{"compound": "ordered Ga₀.₈₇₅Al₀.₁₂₅As", "space_group": "#216", "system": "interstitial carbon atom (Cᵢ), ordered alloy", "method": "r2SCAN", "distance from the C atom to its nearest neighbour, As (charge +1) [Å]": 1.80, "distance from the C atom to its nearest neighbour, As (charge 0) [Å]": 1.84, "distance from the C atom to its nearest neighbour, As (charge -1) [Å]": 1.91}